Computed values

crystal	space group	case	theory	remark	result	observed
Co10TiAl	Imm2, #44	-	PBEsol	-	mixing energy relative to Co5Al and Co5Ti in the P-62m structure 5.757 meV/atom; isotropic Poisson ratio (VRH) 0.316; polycrystalline longitudinal sound velocity 6.340 km s⁻¹; isotropic aggregate V_S 3.288 km s⁻¹; Debye temperature Θ_D from the average sound velocity 495.6 K	-
1T-VS2	P-3m1	-	optB86b-vdW	-	computed band-gap energy 0.00 eV	-
ScPtNiZn	F222, #22	-	r2SCAN+rVV10	-	V/N 14.4 Å³ per atom	-
Hg6SSe4Te	P3m1	-	r²SCAN	-	E_form -0.22 eV atom⁻¹	-
Sr3Mn2O8	R-3m, #166	-	PBEsol	-	isotropic aggregate V_S 2.829 km s⁻¹; Debye temperature Θ_D from the average sound velocity 396.5 K	-
ordered AlP0.4As0.4Sb0.2	R3m, #160	at 3 gigapascals	r2SCAN+SOC	-	V/N 22.3 Å³ per atom	-
CaLaNi	I4mm, #107	-	WC	-	near-Fermi-level density of states (DOS, window half-width ≈ 0.2 eV) 1.146 states/eV per atom	-
HfTi2O6	Cm, #8	-	PBEsol	without LO-TO splitting	top zone-centre optical mode 787 cm-1	-
BaAgBiSeS2	Pm, #6	-	r²SCAN	-	CBM effective mass 0.37 m₀	-
ordered LaAlSe0.5S1.5	Pm, #6	-	HISS	doubtful: the cell and its end members may not have kept one structure	mixing energy relative to LaAlSe2 and LaAlS2 in the Pmn21 structure 10.47 meV/atom	-
SrCdZn2Si2	P-3m1	-	PBEsol	-	lowest zone-centre optic mode frequency (negative when imaginary) 58.32 cm-1; e-ph resistivity at 300 K (I ∥ ab) 40.61 μΩ cm; e-ph resistivity at 300 K (I ∥ c) 66.36 μΩ cm; EPC constant λ 0.406; electronic mean free path ℓ at 300 K 6.964 nm	-
Tl2SCl6	Fm-3m, #225	-	r²SCAN	-	V/N 26.1 Å³ per atom	-
zinc-blende MgSe	F-43m	+1.5% biaxial strain in the (111) plane	HSE06	-	computed band-gap energy 3.44 eV	unstrained MgSe (zinc blende, F-43m): band gap = 4.05 eV (300 K)
Rh2PtCu3	Amm2, #38	+6.75% [100]/[010] shear strain	optB88-vdW	-	computed band-gap energy 0.00 eV	-
MoTiSiGe3	C2, #5	(010) in-plane biaxial strain of -2.25%	PBEsol	-	lowest zone-centre optic mode frequency (negative when imaginary) 130.6 cm-1	-
WMo2STe2Se3	Cm, #8	-	BEEF-vdW	-	computed band-gap energy 1.07 eV	-